Formula	Symmetry	Case	Functional	Theoretical smallest direct gap [eV]
cubic ZrNH	No. 216	(110) face, 7.0-Å-thick slab	r²SCAN+SOC	1.976
monoclinic Sn4GeSe10	No. 12	nanosheet, N = 2 layers	r²SCAN+D3(BJ)	0.696
In3AlAs2Sb2	P3m1	(11-20) surface, 4.4 Å film	HSE	2.251
monoclinic LaSbO4	No. 15	(001) face, 8.2-Å-thick slab	optB88-vdW	2.127